First-principles data

Calculations on the elementary step Ir(acac)* → Ir(CH3C(O)CHC(CH2)O)* + H* on the Ir(100) surface (acac: acetylacetonate) with RPBE//rev-vdW-DF2 yield a reaction barrier measured from the adsorbed reactant of 0.70 eV.
Calculations on a Zn atom (bonded to 5 O; 3.13 Å from the defect) at interstitial H (charge -1; as H on metal; nearest metals In at 1.8 Å, Zn at 1.9 Å, Zn at 2.5 Å, Zn at 3.0 Å and Zn at 3.0 Å) in amorphous In-Ga-Zn oxide (In:Ga:Zn = 1:3:6) with LAK on r²SCAN geometries (remark: such values missed their lab check; a learned potential made the glass; usually not the lowest form at this charge) yield a nuclear quadrupole coupling constant C_Q of ⁶⁷Zn of 37.0 MHz.